First-principles data

monoclinic HfO2 in P21/c, Sc on Hf's site next to Si on Hf's site, charge 0, spin 1/2, about C1 symmetry, nucleus: Hf with 7 O at 2.03 to 2.25 Å, 2.21 Å from the atom with the most spin by DD-PBE0 on HSE06 geometries (remark: a lower, rearranged state exists) => net spin on the atom (in its Voronoi cell) -0.015 electrons
4H-SiC in P63mc, interstitial Ir, 4H polytype, charge +2, spin 1/2, about Cs symmetry, nucleus: Si with 4 C at 1.87 to 1.88 Å, 3.76 Å from the atom with the most spin by hybrid DFT (HSE06) (remark: this charge is never the stable one; sensitive to the k-mesh) => net spin on the atom (in its Voronoi cell) 0.022 electrons, net s spin on the atom (in its PAW sphere) 0.002 electrons, net p spin on the atom (in its PAW sphere) 0.004 electrons, net d spin on the atom (in its PAW sphere) 0.005 electrons